Ru(0001), with a quarter layer of O in hcp hollows (2×2), N atom (in C6H18N3Sn; bonded to 2 C and Sn; N-C 1.41 to 1.45 Å, N-Sn 2.12 Å) of reacted Sn(NMe2)4 (split into C6H18N3Sn (on Ru) and C2H6N (on Ru)), coverage 0.99 per nm² by PBEsol ΔSCF on r²SCAN+rVV10 geometries (remark: not checked against measurements; other products may be lower) -> N 1s core-electron binding energy shift (ΔCEBE) relative to N attached to 2 C and one Sn in gaseous TDMASn, corrected by adding the work function of the surface without adsorbates -0.47 eV
In-Ga-Zn oxide (amorphous, 2:1:1 metal atomic ratio), O atom (bonded to 1 In and 3 Zn; 3.94 Å from the defect) at interstitial H (charge +1; as a hydroxyl; nearest metals Zn at 2.5 Å, In at 2.6 Å, In at 2.7 Å, In at 2.9 Å and In at 3.2 Å) by r²SCAN (remark: not checked against measurements; a learned potential made the glass; without the cell's charged background, about 0.2 eV higher per unit of positive charge; with the core hole its sign may differ) -> initial-state O 1s binding energy relative to the average for oxygen in the defect-free film 0.42 eV, initial-state ΔBE(O 1s) vs. the same atom without the defect 0.23 eV